- NaBeZnAs2 (C2/m): r2SCAN formation energy -0.37 eV per atom
- YUCl6 (R-3): HSE06 computed band gap 3.00 eV
- CoK₂O₃ (No. 63): r2SCAN+U electrons per atom (filled shells, K 3p) 5.9, band centre from the valence band top (filled shells, K 3p) -12.74 eV, electrons per atom (filled shells, Co 3d) 6.9, band centre from the valence band top (filled shells, Co 3d) -4.06 eV, electrons per atom (filled shells, O 2p) 5.0, band centre from the valence band top (filled shells, O 2p) -2.32 eV
- Mg3AuGa (C2/m): r2SCAN formation energy -0.31 eV per atom